rigid-ion Morse (force field) predicts that MgScAlO4 (R3m) (at 8 GPa) has a lowest q = 0 optical phonon frequency ν$_{opt}$ (minus sign if imaginary) of 148.5 1/cm.
r2SCAN meta-GGA predicts that B1 CaTe (-2% strain applied along the [001] axis) has a lowest q = 0 optical phonon frequency ν$_{opt}$ (minus sign if imaginary) of 154.7 1/cm.
DFT (PBE) predicts that GeSn (P6$_3$mc) (biaxially strained by +2.4% in the (11$\bar{2}$0) plane, cell otherwise fixed) has a lowest q = 0 optical phonon frequency ν$_{opt}$ (minus sign if imaginary) of 41.01 1/cm.
PET-OMat-S+D3(BJ) (machine-learned potential) predicts that GaInP$_2$ (P3m1) (biaxially strained by +4.5% in the (0001) plane, cell otherwise fixed) has a lowest q = 0 optical phonon frequency ν$_{opt}$ (minus sign if imaginary) of 49.22 1/cm.
RPBE predicts that Mo$_2$TaW (P2/m) has a lowest q = 0 optical phonon frequency ν$_{opt}$ (minus sign if imaginary) of 141.5 1/cm.
PET-MAD-S 1.6 (machine-learned potential) gives CGe$_3$Ti$_4$ (P$\bar{4}$3m) a lowest q = 0 optical phonon frequency ν$_{opt}$ (minus sign if imaginary) of -74.98 1/cm.
CHGNet 0.3.0 (machine-learned potential) predicts that Ge (P4$_3$2$_1$2) (+2.4% strain applied along the [110] axis) (remark: doubtful: it relaxed to a cell whose proportions differ from the given one's by over 8%) has a lowest q = 0 optical phonon frequency ν$_{opt}$ (minus sign if imaginary) of 17.20 1/cm.
PBE+D3(BJ) gives CdCl$_4$Mg (C2/m) a lowest q = 0 optical phonon frequency ν$_{opt}$ (minus sign if imaginary) of 69.93 1/cm and a mean high-frequency relative permittivity of 3.181.
PET-OMat-S (machine-learned potential) predicts that CoCu$_5$MnPd (Pmm2) has a lowest q = 0 optical phonon frequency ν$_{opt}$ (minus sign if imaginary) of 112.5 1/cm.
MACE-MPA-0 (machine-learned potential) predicts that BiFeO$_2$S (P4mm) (remark: not the ground state) has a lowest q = 0 optical phonon frequency ν$_{opt}$ (minus sign if imaginary) of 106.5 1/cm.
WC gives CdZnTe2 (R3m) a lowest q = 0 optical phonon frequency ν$_{opt}$ (minus sign if imaginary) of 27.21 1/cm.
DFT (PBE) gives GaAlBi2 (P-4m2) a lowest q = 0 optical phonon frequency ν$_{opt}$ (minus sign if imaginary) of 34.68 1/cm.
PW91 gives Bi$_2$NbTa (Imm2) a lowest q = 0 optical phonon frequency ν$_{opt}$ (minus sign if imaginary) of 77.52 1/cm.
PET-OMat-S (machine-learned potential) predicts that W3Mo5N8 (Pmm2) (Pmm2 order with 56% unlike pairs) has a lowest q = 0 optical phonon frequency ν$_{opt}$ (minus sign if imaginary) of 83.75 1/cm.
SevenNet-l3i5 (machine-learned potential) predicts that CaO$_5$PbSeTi$_2$ (Amm2) has a lowest q = 0 optical phonon frequency ν$_{opt}$ (minus sign if imaginary) of 42.98 1/cm.
DFT (PBEsol) gives HINa$_2$O (Pnma) a lowest q = 0 optical phonon frequency ν$_{opt}$ (minus sign if imaginary) of 26.44 1/cm.
r2SCAN meta-GGA gives AlIn$_2$P$_2$Sb (I$\bar{4}$m2) (biaxially strained by -0.75% in the (001) plane) a lowest q = 0 optical phonon frequency ν$_{opt}$ (minus sign if imaginary) of 46.90 1/cm.
MACE-MPA-0 (machine-learned potential) gives AlN$_2$Ta (P$\bar{3}$m1) a lowest q = 0 optical phonon frequency ν$_{opt}$ (minus sign if imaginary) of 133.8 1/cm.
DFT (PBEsol) gives As$_2$HfLi$_5$N (P4/mmm) (remark: doubtful: two programs disagree under PBEsol) a lowest q = 0 optical phonon frequency ν$_{opt}$ (minus sign if imaginary) of -97.07 1/cm.
DFT-LDA predicts that rhombohedral KNbO$_3$ (R3m) has a lowest q = 0 optical phonon frequency ν$_{opt}$ (minus sign if imaginary) of 134.1 1/cm.
SevenNet-l3i5 (machine-learned potential) gives PbSrHf2O6 (Amm2) a lowest q = 0 optical phonon frequency ν$_{opt}$ (minus sign if imaginary) of -36.99 1/cm.
r²SCAN+rVV10 predicts that BP (P$\bar{6}$m2) has a lowest q = 0 optical phonon frequency ν$_{opt}$ (minus sign if imaginary) of 42.44 1/cm.
SevenNet-0 (machine-learned potential) predicts that Ga$_{10}$MoNb (R$\bar{3}$) has a lowest q = 0 optical phonon frequency ν$_{opt}$ (minus sign if imaginary) of 40.28 1/cm.
PET-OMat-S (machine-learned potential) gives CdHgSe$_2$ (P3m1) (-0.75% strain applied along the [1$\bar{1}$00] axis) a lowest q = 0 optical phonon frequency ν$_{opt}$ (minus sign if imaginary) of 28.64 1/cm.